First-principles data

| formula | space group | method | mean Sn-site bond distance (CN = 8) [Å] |
|---|---|---|---|
| AgSn2Br5 | C2/c | r²SCAN | 3.311 |